Task: estimate the r²SCAN result for BaZn(CO3)2 (space group R-3c).
Answer: net moment 0.00 μB per atom

Q: What does r2SCAN+rVV10 give for NaGaTe2 (space group I4/mcm)?
A: The lowest optical vibration is 65 cm⁻¹, the highest vibration at Γ, with the longitudinal shift is 233 cm⁻¹ and the frequency of Na in step with its own copies is 101 cm⁻¹.

Task: estimate the PBEsol result for tantalum oxyphosphate (space group No. 15).
Answer: density 5.35 g/cm³

Task: estimate the r²SCAN result for K₂SrBe₂F₈ (space group No. 166).
Answer: volume 13.1 Å³ per atom

Q: What does r²SCAN give for Na₂PbS₂ (space group No. 164)?
A: The electronic permittivity by r2SCAN is 5.75.

Q: What does r2SCAN, of the electrons alone, at long wavelengths give for LiB6C (space group Amm2)?
A: The refractive index is 2.664 and the birefringence is 0.468.

Task: estimate the r²SCAN result for Na2TlLuO4 (space group P2/c).
Answer: volume 13.1 Å³ per atom

Task: estimate the r2SCAN+rVV10 result for KNaBe₂F₆ (space group No. 1).
Answer: volume 13.5 Å³ per atom

Q: What does r²SCAN give for LiCa₂Si₃ (space group No. 69)?
A: The share of sunlight that a flat surface absorbs is 59 %, the plasmonic quality −ε1/ε2 at 250 nm is 0.45, the reflectance at 250 nm is 51 % and the transmittance of daylight through a film 10 nm thick is 30 %.

Q: What does r2SCAN, of the electrons alone, at long wavelengths give for zinc iodate (space group No. 4)?
A: The refractive index is 1.972 and the birefringence is 0.158.

Task: estimate the G0W0@r2SCAN result for Ta₂H₇SiAs₃O₁₈ (space group No. 7).
Answer: least direct gap by G0W0 from r2SCAN 6.57 eV and excess of the least direct gap over the band gap by G0W0 from r2SCAN 0.00 eV

Task: estimate the PBEsol result for PtIn (space group No. 191).
Answer: resistivity at 300 K 7.4 μΩ cm